Computed values

We ran r2SCAN on interstitial oxygen in low-density amorphous InGaZnO4 (5.53 g/cm³) (Fermi energy at the conduction band edge, ½O2 reference, site relaxing to an O–O peroxide dimer in the 0 charge state, with Ga at 1.87 Å and Zn at 1.95 Å on one end, two Zn at 1.96 and 2.19 Å on the other) (remark: a learned potential made the glass; not checked against measurements, and a related check on crystals missed; a single hole may be bound too weakly; one site in one model) and found that its ΔEf (charge -1) is -0.21 eV.